Calculated properties

1. rhombohedral double perovskite BiBa₂SbO₆: r²SCAN (remark: without LO-TO splitting) maximum zone-center phonon frequency (no LO-TO splitting) 684 cm⁻¹
2. Li2H4O2BrI (space group Pmm2): GGA-PBEsol (remark: without LO-TO splitting) maximum zone-center phonon frequency (no LO-TO splitting) 3357 cm⁻¹